Simulation summary

crystal, system, method, remark, "binding energy of one atom to the rest of the adsorbed cluster, relative to an isolated adatom (positive if bound) [eV]"
"Nb_n cluster (n = 6) on silylated α-cristobalite SiO2(101) (OSiMe3 coverage 2.4 nm⁻², OH coverage 2.4 nm⁻²)", "putative global minimum, unreacted with the surface", r2SCAN+rVV10, this method missed its lab check; an atom lies within the surface; may include a change of the surface itself; rests on an intact structure that is metastable against reacting with the surface; the program warned about an electronic state, 4.07